DFT results

formula	symmetry	functional	lowest optical phonon at the zone centre (negative if imaginary) [cm⁻¹]
rhombohedral CaYB2O6	#148	HISS	77.72